When zinc at the manganese position (Zn_Mn) (next to 4 Co and 4 Mn) in Mn2CoSn (F-43m) (1 in 16) is calculated with PBEsol (remark: doubtful: the cells may be in different spin or electronic states, so their differences needn't come from the stated change), the DOS within ~0.4 eV of EF is 0.921 states/eV per atom, the spin polarization around the Fermi energy is 0.75 %, the total magnetic moment per cell is 26.56 Bohr magnetons and the maximum local spin moment is 3.084 Bohr magnetons.
When iridium at the rhodium position (Ir_Rh) (next to 12 Rh) in Rh3Pd (P4/mmm) (1 in 24) is calculated with LDA, the DOS within ~0.4 eV of EF is 1.462 states/eV per atom.